{"compound": "TiTaNbRh", "space_group": "F-43m, cubic", "system": "Zr_Ta, 1-in-8 replacement", "method": "DFT-PBEsol", "substitution energy [eV]": 0.12}
{"compound": "Pt2Bi3Te", "space_group": "P-3, trigonal", "system": "P_Te, 1-in-6 replacement", "method": "DFT-r2SCAN", "substitution energy [eV]": 0.56}
{"compound": "Sn5Ge5Si2", "space_group": "P3m1", "system": "Al substituting for Ge (site 1 of 5), 1 in 15", "method": "TM", "remark": "doubtful: it includes the strain energy of another functional's geometry", "substitution energy [eV]": 0.53}
{"compound": "Y6RhZn", "space_group": "C2/m, monoclinic", "system": "Ga_Zn, 1-in-4 replacement", "method": "vdW-DF-C09", "remark": "doubtful: it includes the strain energy of another functional's geometry", "substitution energy [eV]": -0.47}
{"compound": "TiNbWAl5", "space_group": "P4/mmm", "system": "Ta substituting for W, 1 in 4", "method": "r2SCAN+rVV10", "substitution energy [eV]": -1.04}
{"compound": "V6MnIn", "space_group": "Pm-3, cubic", "system": "Ti_Mn, 1-in-4 replacement", "method": "SOGGA11", "remark": "doubtful: it includes the strain energy of another functional's geometry", "substitution energy [eV]": 0.48}
{"compound": "VIrCoGa", "space_group": "F-43m, cubic", "system": "Pt_Co, 1-in-8 replacement", "method": "PET-OMat-S (machine-learned potential)", "substitution energy [eV]": 0.29}
{"compound": "Rb3NaW2O8", "space_group": "P-3m1, trigonal", "system": "Ta_W, 1-in-6 replacement", "method": "DFT-r2SCAN", "remark": "doubtful: two programs disagree under PBEsol", "substitution energy [eV]": 1.44}
{"compound": "six-layer hexagonal barium ruthenate", "system": "Sr_Ba (site 1 of 2), 1-in-6 replacement", "method": "DFT-HSE06", "substitution energy [eV]": 0.09}
{"compound": "double perovskite Ca2FeSbO6", "system": "Co_Fe, 1-in-4 replacement", "method": "N12", "remark": "not the ground state; doubtful: it includes the strain energy of another functional's geometry", "substitution energy [eV]": 0.71}
{"compound": "TiTaSn4", "space_group": "I4/mcm, tetragonal", "system": "vanadium-for-tantalum substitution, 1-in-4 replacement", "method": "DFT-HSE06", "substitution energy [eV]": -0.03}
{"compound": "RbCdCrCl6", "space_group": "P312, trigonal", "system": "Ti_Cr, 1-in-6 replacement", "method": "DFT-HSE06", "substitution energy [eV]": -1.86}